- 4H-CSi, N(C)-V(Si), 4H polytype, charge -2, spin 1/2, on the hexagonal site of C and the quasi-cubic site of Si, about C1 symmetry, nucleus: C with 4 Si at 1.88 to 1.90 Å, 2.92 Å from the atom with the most spin: HSE06 hybrid DFT isotropic ¹³C hyperfine coupling a 18.6 MHz, axial ¹³C hyperfine coupling b (A∥ = a + 2b) 4.02 MHz, net spin on the atom (in its Voronoi cell) 0.037 electrons, net s spin on the atom (in its PAW sphere) 0.003 electrons, net p spin on the atom (in its PAW sphere) 0.020 electrons
- C (Fd-3m), B(C)-V(C), charge 0, spin 1/2, about Cs symmetry, nucleus: C with 4 C at 1.51 to 1.56 Å, 1.51 Å from the atom with the most spin, mean of 2 alike: HSE06 hybrid DFT (remark: may be spin-contaminated) isotropic ¹³C hyperfine coupling a -15.1 MHz, axial ¹³C hyperfine coupling b (A∥ = a + 2b) 1.47 MHz, net spin on the atom (in its Voronoi cell) 0.000 electrons, net s spin on the atom (in its PAW sphere) -0.002 electrons, net p spin on the atom (in its PAW sphere) -0.008 electrons